Os2Al3 (I4/mmm), free-standing 1.34 nm diameter [100] nanowire, 32 atoms per repeat, as Al19Os13, 300 K, current along the wire by r2SCAN meta-GGA (remark: not checked against measurements; magnetic here, unlike the bulk, perhaps spuriously; functionals differ widely on its moments; its moments gain little, and may vanish with more k-points) => ballistic conductance Gb 10.5 G₀, ballistic Landauer conductance per cross-sectional area G/A 0.580 ×10¹⁵ S/m², per-area ballistic conductance ratio (G/A)/(G/A)_bulk 1.09, electrical conductivity normalized to the bulk value for the same constant relaxation time 0.826, G↑/(G↑ + G↓) in the ballistic limit (↑ = majority spin) 50 %